* HgCdTe (Hg fraction 0.6875)–Hg0.375Cd0.625Se0.625Te0.375 heterointerface, (001) orientation, at the in-plane lattice constant of CdTe: HSE06 + spin-orbit coupling electron barrier from the first layer into the second -0.0186 eV, hole barrier from the first layer into the second 0.306 eV, calculated first layer's gap 0.105 eV, calculated second layer's gap 0.393 eV